Computed values

According to PET-MAD-S 1.6 (machine-learned potential), HgSe [R3m] (on the lattice of CdSe) has a lowest Γ-point phonon frequency excluding acoustic modes (imaginary reported as negative) of 13.33 cm^-1.